Simulation summary

Task: estimate the Boltzmann equation in the hybrid HSE06+D3 result for CrOF (space group Pmmn) (temperature: 300).
Answer: mean ratio of phonon linewidth to phonon frequency at 300 K from the Boltzmann equation with HSE06 force constants 0.56 % and off-diagonal fraction κ_OD/κ_L at 300 K from phonon Boltzmann transport at the HSE06 level 0.22 %

Q: What does DFT (r2SCAN) give for ZrPt8 (110) (space group I4/mmm)?
A: The surface formation energy is 1.9 J/m^2.

Task: estimate the DFT (r2SCAN) result for Y6C2N (space group C2/m).
Answer: total magnetic moment per atom 0.1 μB/atom

Q: What does DFT (r2SCAN) give for MgHf3N (space group Cmcm)?
A: The compression modulus is 123 GPa.

Q: What does DFT (r2SCAN) give for Ti3V2Ge3 (space group P63/mcm)?
A: The modulus of elasticity in shear is 90 GPa and the Young's modulus is 224 GPa.

Q: What does DFT (r2SCAN) give for Li2In5 (space group C2/m)?
A: The r2SCAN square-wire resistivity ρ (w = 8 nm, T = 300 K) is 30.0 μΩ·cm.

Task: estimate the DFT (r2SCAN) result for Ag2SiO3 (110) (space group Cmc2_1).
Answer: valence band maximum below the vacuum level 6.8 eV

Q: What does Ziman's formula (on r2SCAN's electron-phonon coupling, with PBEsol's spin-orbit correction) give for HfIrAl5 (space group P4/mmm)?
A: The temperature coefficient of the phonon-limited resistivity at 300 K is 0.373 % per K.

Q: What does r2SCAN+rVV10 give for Bi2Te3 (space group R-3m)?
A: The a-axis lattice thermal conductivity at 300 K (r2SCAN, phonon BTE) is 2.20 W/m·K, the lattice thermal conductivity along the b axis at 300 K (BTE, r2SCAN) is 2.20 W/m·K, the κ_L,c(300 K) from DFT (r2SCAN) + phonon BTE is 0.75 W/m·K, the phonon MFP at 50% of cumulative κ_L at 300 K from the Boltzmann transport equation with r2SCAN is 23.5 nm, the mean κ_lat at 300 K with no phonon–isotope scattering (r2SCAN phonon BTE) is 1.72 W/m·K and the fractional four-phonon contribution to the inverse lifetime of heat-carrying phonons at 300 K from Boltzmann transport theory at the r2SCAN level is 9.0 %.
As measured, it has a thermal conductivity of 0.0157 W/(cm K) (in the basal plane, 300 K, lattice part, extrapolated to zero electrical conductivity) and a thermal conductivity of 1.29 W/(m K) (single crystal, along c).

Q: What does r2SCAN, for the best-conducting or the mean polarisation give for D023-ZrGa3 (wavelength: 1550, thickness: 10) (remark: above a zero of ε1 at 0.99 eV that is too damped to count)?
A: The E_pl of the lowest plasmon mode (best-conducting or average polarization) is 15.43 eV.

Task: estimate the DFT (r2SCAN) result for LiMg3Hg (151) (space group Cmcm).
Answer: surface formation energy 0.7 J/m^2

Task: estimate the DFT (r2SCAN) result for Cu2HgGeSeS3 (space group Cm).
Answer: phonon thermal conductivity κ_ph in the direction where it is highest, from the Boltzmann equation with r2SCAN at 300 K 1.80 W/m·K

Q: What does DFT (r2SCAN) give for BaV3O8 (space group P2_1/m)?
A: The computed energy gap is 1.2 eV.

Q: What does r2SCAN+DMFT at 600 K with no U on the anions, paramagnetic, from the conductivity under 0.5 eV give for ordered Hf0.125Ti0.875N (space group Fm-3m)?
A: The DMFT plasma energy from the partial conductivity sum rule with a cutoff of 0.5 eV is 7.18 eV.

Q: What does DFT (r2SCAN) give for TaFePd6 (space group P4/mmm)?
A: The ΔE_f is -0.3 eV per atom.

Task: estimate the HSEsol result for ordered ZnTe0.5S0.5 (space group Cm).
Answer: computed lowest direct bandgap 2.06 eV, computed E_gap with SO coupling 1.94 eV, density ρ 5.17 g/cc and energy relative to competing phases 48 meV atom⁻¹
Measurements on ZnTe0.5S0.5 (alloy) find a band gap of 2.36 eV.